| Formula | Symmetry | Functional | Result |
|---|---|---|---|
| BaLu₂Si₃O₁₀ | P2₁/m | DFT-r2SCAN | hole mass mh at 12 degrees from [101̄] 7.4 m_0; mh* (∥ b) 8.2 m_0; hole mass mh at 2 degrees from [101] 13 m_0 |
| RbK₂Ag₃Bi₂ | R3̄m | r2SCAN+rVV10 | hole effective mass mh* in the (001) plane 0.94 m_0; m*h,∥c 0.44 m_0 |
| NaAg₂SbCl₈ | P1̄ | r2SCAN+rVV10 | mh* (5° from c) 4.2 m_0; hole mass mh at 13 degrees from [11̄0] 11 m_0; hole mass mh at 11 degrees from [110] 22 m_0 |
| MnSO₄ | Cmcm | r2SCAN+U | a-axis hole mass mh,a 3.5 m_0; mh* (∥ b) 4.6 m_0; m*h,∥c 14 m_0 |
| InWO₄ | Cmmm | r2SCAN+U | m*h,∥c 0.54 m_0; mh* (∥ b) 2.5 m_0; a-axis hole mass mh,a 4.0 m_0 |
| In5S5Cl | P21/m | DFT-r2SCAN | mh* (∥ b) 0.70 m_0; a-axis hole mass mh,a 1.9 m_0; hole effective mass perpendicular to the ab plane 2.6 m_0 |
| C₁₀H₁₂ClNO₃ | P2₁ | r2SCAN+rVV10 | hole mass mh at 2 degrees from [101] 9.2 m_0; mh* (∥ b) 39 m_0 |
| C18H17ClO2S | P-1 | r2SCAN+rVV10 | hole mass mh at 12 degrees from [110] 6.4 m_0; hole mass mh at 17 degrees from [11̄0] 12 m_0 |
| Na₃Sc₂PuTe₆ | C2/m | r2SCAN+rVV10 | mh* (∥ b) 0.28 m_0; m* of holes at 2° from the a-axis 0.68 m_0; hole effective mass at 2° from the c* axis 4.3 m_0 |
| AgNp4O12 | P-1 | DFT-r2SCAN | mh* (9° from a*) 12 m_0; hole mass mh at 5 degrees from [011̄] 14 m_0 |
| CsTl₂MoCl₈ | P2/m | r2SCAN+U+rVV10 | hole effective mass along [101] 0.84 m_0; mh* (∥ b) 1.5 m_0; hole mass mh at 11 degrees from [101̄] 37 m_0 |
| Ag2MgPdF6 | C2/m | DFT-r2SCAN | m* of holes at 7° from the a-axis 3.0 m_0; hole effective mass at 7° from the c* axis 9.5 m_0; mh* (∥ b) 22 m_0 |